Computed values

An O atom (bonded to 3 Ga; 3.52 Å from the defect) at an O vacancy holding one H (charge -1; as H on metal; the missing O was bonded to 2 Ga and 1 Zn; nearest metals Zn at 1.6 Å, Ga at 1.8 Å, Ga at 1.9 Å, Zn at 3.2 Å and In at 3.3 Å) in a-InGaZnO4 was studied in HSE06 on r2SCAN geometries (remark: such values missed their lab check; a learned potential made the glass; it may ionize in a larger cell; metals trap two of the electrons, and in HSE06 such forms are almost never as stable as charge +1), where its quadrupole coupling C_Q of ¹⁷O equals 5.85 MHz.